First-principles data

Ir1 Nb8 (I4/mmm) by DFT (r2SCAN) → free-carrier plasma energy without interband screening 5.73 eV, lowest bare plasma energy over all polarisations 5.11 eV, lowest bulk plasmon energy 11.24 eV, −ε1/ε2 at 633 nm 0.39, solar absorptance αs (opaque) 31 %, VLT (10 nm film) 16 %
Hf1 Ru1 Sc1 Zn1 (P4mm) by DFT (r2SCAN) → free-carrier plasma energy without interband screening 4.12 eV, lowest bare plasma energy over all polarisations 3.81 eV, lowest bulk plasmon energy 13.61 eV, solar absorptance αs (opaque) 48 %, VLT (10 nm film) 21 %, energy width ΔE of the hyperbolic window 0.00 eV
ScPt7Si2 (I4/mmm) by DFT (r2SCAN) → free-carrier plasma energy without interband screening 4.15 eV, lowest bare plasma energy over all polarisations 3.56 eV, lowest bulk plasmon energy 17.73 eV, solar absorptance αs (opaque) 42 %, VLT (10 nm film) 17 %, energy width ΔE of the hyperbolic window 0.00 eV
Bi1 La4 Si1 Te2 (P2/m) by r2SCAN+rVV10 → free-carrier plasma energy without interband screening 3.02 eV, lowest bare plasma energy over all polarisations 2.95 eV, lowest bulk plasmon energy 0.82 eV, spectral width of the transmission window above the plasmon 0.14 eV, solar absorptance αs (opaque) 65 %, VLT (10 nm film) 45 %
B2 Nb2 Ru1 (Immm) by DFT (r2SCAN) → free-carrier plasma energy without interband screening 4.81 eV, lowest bare plasma energy over all polarisations 4.27 eV, lowest bulk plasmon energy 22.80 eV, solar absorptance αs (opaque) 39 %, VLT (10 nm film) 20 %, energy width ΔE of the hyperbolic window 0.00 eV
Hf3 Sc1 (Imm2) by DFT (r2SCAN) → free-carrier plasma energy without interband screening 3.21 eV, lowest bare plasma energy over all polarisations 2.67 eV, lowest bulk plasmon energy 8.79 eV, solar absorptance αs (opaque) 44 %, VLT (10 nm film) 19 %, energy width ΔE of the hyperbolic window 0.00 eV
YPd4Si (Cmmm) by DFT (r2SCAN) → free-carrier plasma energy without interband screening 4.74 eV, lowest bare plasma energy over all polarisations 3.84 eV, lowest bulk plasmon energy 12.23 eV, −ε1/ε2 at 633 nm 0.62, solar absorptance αs (opaque) 35 %, VLT (10 nm film) 31 %
Bi1 Pt9 Zr2 (P4/mmm) by DFT (r2SCAN) → free-carrier plasma energy without interband screening 2.23 eV, lowest bare plasma energy over all polarisations 1.52 eV, lowest bulk plasmon energy 12.62 eV, solar absorptance αs (opaque) 42 %, VLT (10 nm film) 13 %, energy width ΔE of the hyperbolic window 0.00 eV
Au3 Ca2 Zn6 (P6̄2m) by DFT (r2SCAN) → free-carrier plasma energy without interband screening 5.16 eV, lowest bare plasma energy over all polarisations 4.59 eV, lowest bulk plasmon energy 8.13 eV, −ε1/ε2 at 633 nm 1.2, solar absorptance αs (opaque) 22 %, VLT (10 nm film) 28 %
La4Te3S (Cmmm) by r2SCAN+rVV10 → free-carrier plasma energy without interband screening 2.44 eV, lowest bare plasma energy over all polarisations 1.85 eV, lowest bulk plasmon energy 10.72 eV, solar absorptance αs (opaque) 54 %, VLT (10 nm film) 72 %, energy width ΔE of the hyperbolic window 0.00 eV
Au3 Ga1 Y2 Zn4 (P4̄m2) by DFT (r2SCAN) → free-carrier plasma energy without interband screening 5.79 eV, lowest bare plasma energy over all polarisations 4.43 eV, lowest bulk plasmon energy 11.95 eV, −ε1/ε2 at 633 nm 1.1, solar absorptance αs (opaque) 30 %, VLT (10 nm film) 43 %
CaLa3Pt2 (Pmc21) by DFT (r2SCAN) → free-carrier plasma energy without interband screening 2.30 eV, lowest bare plasma energy over all polarisations 1.49 eV, lowest bulk plasmon energy 10.93 eV, −ε1/ε2 at 633 nm 0.47, solar absorptance αs (opaque) 44 %, VLT (10 nm film) 37 %
Mg12In3Sn (P4/mmm) by DFT (r2SCAN) → free-carrier plasma energy without interband screening 7.01 eV, lowest bare plasma energy over all polarisations 6.59 eV, lowest bulk plasmon energy 11.65 eV, −ε1/ε2 at 633 nm 1.2, solar absorptance αs (opaque) 19 %, VLT (10 nm film) 17 %
LaAgInGa2 (I-4m2) by DFT (r2SCAN) → free-carrier plasma energy without interband screening 4.05 eV, lowest bare plasma energy over all polarisations 3.42 eV, lowest bulk plasmon energy 12.83 eV, solar absorptance αs (opaque) 43 %, VLT (10 nm film) 20 %, energy width ΔE of the hyperbolic window 0.00 eV
La2 Pd1 Sn3 (Cm) by DFT (r2SCAN) → free-carrier plasma energy without interband screening 1.93 eV, lowest bare plasma energy over all polarisations 1.75 eV, lowest bulk plasmon energy 12.74 eV, −ε1/ε2 at 633 nm 0.09, solar absorptance αs (opaque) 43 %, VLT (10 nm film) 25 %
La2AgAl2 (C2/m) by DFT (r2SCAN) → free-carrier plasma energy without interband screening 2.72 eV, lowest bare plasma energy over all polarisations 2.53 eV, lowest bulk plasmon energy 11.88 eV, −ε1/ε2 at 633 nm 0.17, solar absorptance αs (opaque) 39 %, VLT (10 nm film) 19 %